{"formula": "amorphous MoO3 with 4.1 OH per nm² (a model of molybdenum's native oxide)", "case": "reaction O-H* + MoO2Cl2 → O-MoO2Cl* + HCl at a full inhibitor layer of ethanol (bound by EtOH + OH* → C2H5O* + H2O; 3.4 per nm²), 1.46 nm² cell", "xc": "rev-vdW-DF2//r2SCAN+rVV10", "remark": "not checked against measurements; one patch of a glass that a learned potential made", "ΔE_rxn (separated reactants → adsorbed products) [eV]": 0.14}